Calculated properties

According to r2SCAN+rVV10, Y5TeSe4 (C2/m) has a hyperbolic bandwidth of 0.00 eV and a mean interband ε″ (800–2500 nm) of 18. According to DFT (r2SCAN), Sr3Cu4Zn7 (#12) has a hyperbolic bandwidth of 0.00 eV and a mean interband ε″ (800–2500 nm) of 30. At the DFT (r2SCAN) level, CeZn2 (#74) shows a hyperbolic bandwidth of 0.00 eV and a mean interband ε″ (800–2500 nm) of 41. At the DFT (r2SCAN) level, La3Ni2Ge7 (#65) shows a hyperbolic bandwidth of 0.00 eV and a mean interband ε″ (800–2500 nm) of 42. According to DFT (r2SCAN), La2Ag3Zn4In (#115) has a hyperbolic bandwidth of 0.00 eV and a mean interband ε″ (800–2500 nm) of 40. At the DFT (r2SCAN) level, La2Pt3CuGe4 (P-4m2) shows a hyperbolic bandwidth of 0.00 eV and a mean interband ε″ (800–2500 nm) of 29. According to DFT (r2SCAN), Mg8Au2In3 (#65) has a hyperbolic bandwidth of 0.00 eV and a mean interband ε″ (800–2500 nm) of 48. According to DFT (r2SCAN), Ni4ZnSb (C2/m) has a hyperbolic bandwidth of 0.00 eV and a mean interband ε″ (800–2500 nm) of 31. At the r2SCAN+rVV10 level, Bi3As (#25) shows a hyperbolic bandwidth of 0.03 eV and a mean interband ε″ (800–2500 nm) of 67. At the DFT (r2SCAN) level, Ca3Mg3InGa2 (#189) shows a hyperbolic bandwidth of 0.21 eV and a mean interband ε″ (800–2500 nm) of 28. According to DFT (r2SCAN), Y3Pd2Ag (#65) has a hyperbolic bandwidth of 0.00 eV and a mean interband ε″ (800–2500 nm) of 12. At the DFT (r2SCAN) level, Ca5ZnIn4 (P4/mmm) shows a hyperbolic bandwidth of 0.00 eV and a mean interband ε″ (800–2500 nm) of 15. At the DFT (r2SCAN) level, In3Ga8 (#71) shows a hyperbolic bandwidth of 0.00 eV and a mean interband ε″ (800–2500 nm) of 71. At the DFT (r2SCAN) level, SrAu6Ge3 (R3) shows a hyperbolic bandwidth of 0.00 eV and a mean interband ε″ (800–2500 nm) of 41. According to DFT (r2SCAN), W4Rh5Cu (#47) has a hyperbolic bandwidth of 0.00 eV and a mean interband ε″ (800–2500 nm) of 48. At the DFT (r2SCAN) level, LaMgNi2 (#62) shows a hyperbolic bandwidth of 0.00 eV and a mean interband ε″ (800–2500 nm) of 41. At the DFT (r2SCAN) level, LaRhPd (Imma) shows a hyperbolic bandwidth of 0.00 eV and a mean interband ε″ (800–2500 nm) of 38. At the DFT (r2SCAN) level, Zr5Ni2Pt (#140) shows a hyperbolic bandwidth of 0.00 eV and a mean interband ε″ (800–2500 nm) of 55. According to DFT (r2SCAN), V4SnC2Sb (#187) has a hyperbolic bandwidth of 0.00 eV and a mean interband ε″ (800–2500 nm) of 47. At the DFT (r2SCAN) level, NdNi2Si2 (I4/mmm) shows a hyperbolic bandwidth of 0.00 eV and a mean interband ε″ (800–2500 nm) of 25. At the DFT (r2SCAN) level, LaAgAu (Pmma) shows a hyperbolic bandwidth of 0.00 eV and a mean interband ε″ (800–2500 nm) of 39. At the DFT (r2SCAN) level, La2Pd3CuGa4 (#115) shows a hyperbolic bandwidth of 0.00 eV and a mean interband ε″ (800–2500 nm) of 39. According to DFT (r2SCAN), Na2YF6 (#189) has a hyperbolic bandwidth of 0.00 eV and a mean interband ε″ (800–2500 nm) of 4.4. At the DFT (r2SCAN) level, CaIr2Ga2 (#139) shows a hyperbolic bandwidth of 0.00 eV and a mean interband ε″ (800–2500 nm) of 29. According to DFT (r2SCAN), CuZn4Ga (#140) has a hyperbolic bandwidth of 0.00 eV and a mean interband ε″ (800–2500 nm) of 60. According to DFT (r2SCAN), ZrAuZn (#187) has a hyperbolic bandwidth of 0.00 eV and a mean interband ε″ (800–2500 nm) of 33. According to DFT (r2SCAN), Mg8Al (I4/mmm) has a hyperbolic bandwidth of 0.00 eV and a mean interband ε″ (800–2500 nm) of 64. According to DFT (r2SCAN), Ta5Nb2W (#55) has a hyperbolic bandwidth of 0.00 eV and a mean interband ε″ (800–2500 nm) of 60. At the DFT (r2SCAN) level, Ca8In (#139) shows a hyperbolic bandwidth of 0.00 eV and a mean interband ε″ (800–2500 nm) of 34. According to DFT (r2SCAN), VRh6Pt (#123) has a hyperbolic bandwidth of 0.00 eV and a mean interband ε″ (800–2500 nm) of 88. At the DFT (r2SCAN) level, TlCu2S2 (#139) shows a hyperbolic bandwidth of 0.18 eV and a mean interband ε″ (800–2500 nm) of 3.9. According to DFT (r2SCAN), MgAu3Al (#47) has a hyperbolic bandwidth of 0.00 eV and a mean interband ε″ (800–2500 nm) of 43.